DFT results

r2SCAN+rVV10 gives an F atom (bonded to Ti, and to Ir of the surface; one of 2 alike) of intact adsorbed TiF4 on bare Ir(111) slab (surface concentration Γ = 0.98 nm⁻²) a d(F–Ti) of 1.97 Å, a fluorine–iridium bond distance to the surface of 2.12 Å and a perpendicular height above the outermost heavy atom of the adsorbate-free substrate of 2.2 Å.

r2SCAN+rVV10 predicts that an F atom (bonded to Ti of the surface; one of 3 alike) of reacted ClF3 (split into Cl (on Ti) and 3 × F (on Ti)) on clean C54 TiSi2(001) surface (surface concentration Γ = 0.64 nm⁻²) (remark: the thin slab distorts; the surface is metastable, as it has a lower form; other products may be lower) has a fluorine–titanium bond distance to the surface of 1.79 Å and a perpendicular height above the outermost heavy atom of the adsorbate-free substrate of 1.9 Å.

r2SCAN+rVV10 predicts that an F atom (bonded to Ti; one of 2 alike) of intact adsorbed TiF4 on β-Si3N4 (0001) facet functionalized with NH2 at 6.0/nm² and NH at 6.0/nm² (surface concentration Γ = 0.67 nm⁻²) has a d(F–Ti) of 1.83 Å and a perpendicular height above the outermost heavy atom of the adsorbate-free substrate of 1.4 Å.

r2SCAN+rVV10 predicts that an F atom (bonded to Ti; one of 2 alike) of intact adsorbed TiF4 on hydroxylated α-Al2O3(0001) surface with 15.3 bridging OH groups per nm² (surface concentration Γ = 0.73 nm⁻²) has a d(F–Ti) of 1.77 Å and a perpendicular height above the outermost heavy atom of the adsorbate-free substrate of 3.0 Å.

r2SCAN+rVV10 gives an F atom (bonded to Ti; accepting an H bond from O; one of 4 alike) of intact adsorbed TiF4 on amorphous SiO2 with a surface OH density of 4.1 nm⁻² (surface concentration Γ = 0.69 nm⁻²) (remark: one small patch, and a learned potential made the glass; the surface is metastable, as it has a lower form) a d(F–Ti) of 1.87 Å, a H···A distance as acceptor A in O–H···A of 1.89 Å and a perpendicular height above the outermost heavy atom of the adsorbate-free substrate of 0.2 Å.